Computed values

1. Hf4C3N (Pm-3m): HISS average DOS within approximately ±0.2 eV of the Fermi level 0.114 states/eV per atom
2. Al4NiCuTa4 (Amm2, No. 38): r²SCAN average DOS within approximately ±0.2 eV of the Fermi level 0.570 states/eV per atom
3. NbTa5C4 (P4/m, No. 83): r2SCAN+SOC average DOS within approximately ±0.2 eV of the Fermi level 0.389 states/eV per atom
4. Sn2InAg (P4/mmm, No. 123): HSE average DOS within approximately ±0.2 eV of the Fermi level 0.324 states/eV per atom, average band velocity magnitude at E_F 10.46 10⁵ m/s
5. Ge3P4 (P-43m, No. 215), on the lattice of Si3P4: r2SCAN+D3(BJ) average DOS within approximately ±0.2 eV of the Fermi level 0.066 states/eV per atom
6. AgGe2SiP4 (Fmm2, No. 42): MS2 average DOS within approximately ±0.2 eV of the Fermi level 0.153 states/eV per atom
7. Sn3CuBa (I4mm, No. 107), -0.5% biaxial strain in the (100) plane: HSE average DOS within approximately ±0.2 eV of the Fermi level 0.234 states/eV per atom, strain energy -2.218 meV/atom, mean in-plane stress (negative in compression) 0.546 GPa
8. L12 MnNi3 (Pm-3m): r2SCAN+rVV10 average DOS within approximately ±0.2 eV of the Fermi level 0.483 states/eV per atom, average band velocity magnitude at E_F 4.675 10⁵ m/s, degree of spin polarisation around E_F -25.45 %, maximum site-projected spin moment 3.598 μ_B [expt.: ordered moment = 3.2 μB (for Mn, ordered alloy)]
9. Al2Sr (I4_1/amd, No. 141), on the lattice of SrZn2: vdW-DF-C09 average DOS within approximately ±0.2 eV of the Fermi level 0.684 states/eV per atom
10. Co2NbB2 (I4/mmm, No. 139): WC average DOS within approximately ±0.2 eV of the Fermi level 0.655 states/eV per atom
11. Au2Pt3 (R-3m, No. 166): BEEF-vdW average DOS within approximately ±0.2 eV of the Fermi level 1.064 states/eV per atom
12. Ti3TaSi2Ge2 (Pm, No. 6): HSE average DOS within approximately ±0.2 eV of the Fermi level 0.398 states/eV per atom
13. PtCoGe (F-43m, No. 216): HSE (remark: doubtful: a missing or small moment may come from starting with too little spin, or none) average DOS within approximately ±0.2 eV of the Fermi level 0.332 states/eV per atom, average band velocity magnitude at E_F 8.687 10⁵ m/s
14. CaMgAu2Al (I-4m2): WC average DOS within approximately ±0.2 eV of the Fermi level 0.490 states/eV per atom
15. AlW2C (P6_3/mmc, No. 194): r²SCAN average DOS within approximately ±0.2 eV of the Fermi level 0.602 states/eV per atom
16. ZnAgIn2 (P4mm, No. 99): AM05 average DOS within approximately ±0.2 eV of the Fermi level 0.366 states/eV per atom
17. ZnCoFe2 (P4mm, No. 99): r²SCAN average DOS within approximately ±0.2 eV of the Fermi level 0.274 states/eV per atom, average band velocity magnitude at E_F 5.836 10⁵ m/s, degree of spin polarisation around E_F 10.81 %, maximum site-projected spin moment 2.879 μ_B
18. Pt3LuB (P4mm, No. 99): r2SCAN+D3(BJ)-ATM average DOS within approximately ±0.2 eV of the Fermi level 0.175 states/eV per atom
19. MgNaRb2F6 (Fm-3m, No. 225): GGA-PBEsol (remark: doubtful: the average over energy may be far from the value at the Fermi level itself, and can even change the other way) average DOS within approximately ±0.2 eV of the Fermi level 1.617 states/eV per atom
20. ScMg3 (P6_3/mmc, No. 194): r2SCAN+SOC average DOS within approximately ±0.2 eV of the Fermi level 0.882 states/eV per atom
21. Au2Nb5Ta3 (Amm2, No. 38), at 8 GPa: N12 average DOS within approximately ±0.2 eV of the Fermi level 0.856 states/eV per atom
22. PbGe2 (I4_1/amd, No. 141): optPBE-vdW average DOS within approximately ±0.2 eV of the Fermi level 0.232 states/eV per atom
23. Nb3Mo3SnGe (R3): mBEEF average DOS within approximately ±0.2 eV of the Fermi level 0.397 states/eV per atom
24. Au3Ca2Si (R-3m, No. 166): GGA-PBEsol average DOS within approximately ±0.2 eV of the Fermi level 0.373 states/eV per atom, G_Hill 37.71 GPa, modulus of elasticity (Hill average) 99.73 GPa, elastic tensor component C11 147.2 GPa, elastic tensor component C12 68.15 GPa, elastic tensor component C13 65.02 GPa
25. NbCoPdSi2 (I-4m2): r²SCAN average DOS within approximately ±0.2 eV of the Fermi level 0.445 states/eV per atom, degree of spin polarisation around E_F -11.12 %, maximum site-projected spin moment 1.023 μ_B
26. MnCr3Hf2 (R-3m, No. 166): GGA-PBEsol average DOS within approximately ±0.2 eV of the Fermi level 0.691 states/eV per atom, G_Hill 75.52 GPa, modulus of elasticity (Hill average) 202.5 GPa, elastic tensor component C11 311.6 GPa, elastic tensor component C12 159.7 GPa, elastic tensor component C13 160.7 GPa
27. Sc4PAsBi2 (P2/m, No. 10), +3.6% shear strain between [010] and [001]: GGA-PBEsol average DOS within approximately ±0.2 eV of the Fermi level 0.390 states/eV per atom, strain energy 3.831 meV/atom, shear stress component 1.539 GPa
28. In2NAs (P-4m2, No. 115), -1.6% biaxial strain in the (001) plane: SCAN average DOS within approximately ±0.2 eV of the Fermi level 0.192 states/eV per atom, average band velocity magnitude at E_F 3.043 10⁵ m/s
29. VTaW2C2 (Cm, No. 8): HSE average DOS within approximately ±0.2 eV of the Fermi level 0.409 states/eV per atom
30. AlV3 (Pm-3n, No. 223): LDA average DOS within approximately ±0.2 eV of the Fermi level 1.882 states/eV per atom, maximum site-projected spin moment 0.000 μ_B
31. NbTi3N4 (I4/mmm, No. 139): mBEEF average DOS within approximately ±0.2 eV of the Fermi level 0.434 states/eV per atom
32. LaNiGe (I41md): revTPSS average DOS within approximately ±0.2 eV of the Fermi level 0.749 states/eV per atom